Na$_{4}$ZnCdS$_{4}$ (No. 23); DFT-PBEsol (remark: doubtful: the cell and its end members may not have kept one structure); alloy formation enthalpy from the Ibam parent compounds Na$_{2}$ZnS$_{2}$ and Na$_{2}$CdS$_{2}$ 5.842 meV per atom